Computed values

corundum (aluminium oxide), Si_Al–Hᵢ pair, charge 0, C1 symmetry, local vibrational mode: the 2nd highest of 3, a bend or wag of H across its bond to Si by HSE06 at r2SCAN's lattice (remark: the structure may be metastable in r2SCAN) → harmonic wavenumber 1177 cm-1
hydroxylated monoclinic HfO2(-111), with 2.3 terminal OH and 2.3 bridging OH per nm², band of the C-C stretch of CH3 bonded to C (mixed with the skeletal bend at Zn bonded to C and two O; one mode per cell) at the reacting site after the step O-H* + ZnEt2 → O-ZnEt* + C2H6, 1.3 nm² cell by PBEsol (remark: such values missed their lab check in r2SCAN+rVV10; the product may have lower forms) → harmonic wavenumber 1001 cm-1
NH₂/NH-terminated β-Si₃N₄(0001) (6.0 NH₂ nm⁻², 6.0 NH nm⁻²), band of the N-H stretch of weakly hydrogen-bonded NH bonded to Hf and Si (one mode per cell) at the reacting site after the step N-H* + Hf(NMe2)4 → N-Hf(NMe2)3* + HNMe2, 1.5 nm² supercell by r2SCAN+rVV10 (remark: such values missed their lab check in r2SCAN+rVV10; the product may have lower forms) → harmonic wavenumber 3524 cm-1, harmonic wavenumber with D in place of H 2575 cm-1
germanium (100)-(2×1) surface with one OH group and one hydrogen atom per dimer and the groups lined up on one side of the row, band of the Ge-H stretch of GeH bonded to three Ge (3 modes per cell) at the reacting site before the step O-H* + HfCl4 → O-HfCl3* + HCl, 1.3 nm² supercell by rev-vdW-DF2 → harmonic wavenumber (intensity-weighted mean) 1978 cm-1
4H-SiC (P63mc), Cl on C's site next to interstitial H, 4H polytype, charge +2, Cs symmetry, local vibrational mode: the highest of 3, mainly a stretch of Si-H by r²SCAN (remark: the structure may be metastable in r2SCAN) → harmonic wavenumber 2313 cm-1, harmonic wavenumber (D in place of the defect's H) 1655 cm-1
(101)-oriented alpha-cristobalite SiO₂ with 4.9 Q3 Si-OH surface sites per nm², band of the bend of OH bonded to Si (mixed with the Si-O stretch of OH bonded to Si; 6 modes per cell) at the reacting site after the step O-H* + MoOCl4 → O-MoOCl3* + HCl, 1.6 nm² supercell by rev-vdW-DF2 (remark: such values missed their lab check in r2SCAN+rVV10; the product may have lower forms) → harmonic wavenumber (intensity-weighted mean) 882 cm-1
otherwise hydrogen-terminated Si(110) surface, loss peak (mostly the Si-H stretch of SiH bonded to three Si) in the infrared difference spectrum (after less before, reacting groups only, field normal to the surface, 20 cm-1 line width) of the step Cl* + H* → HCl(g) (at two bonded surface atoms (Si-Cl and Si-H)), 1.3 nm² supercell by r2SCAN+rVV10 (remark: the product may have lower forms) → harmonic wavenumber 2175 cm-1
gaseous SbI2⁻, triplet, anion of: antimony diiodide by ωB97X-D3(BJ) (remark: a ground state's spin is unsure) → harmonic wavenumber (mode 1 of 4 in ascending order) 10 cm-1, harmonic wavenumber (mode 2 of 4 in ascending order) 23 cm-1, harmonic wavenumber (mode 3 of 4 in ascending order) 116 cm-1, harmonic wavenumber (mode 4 of 4 in ascending order) 130 cm-1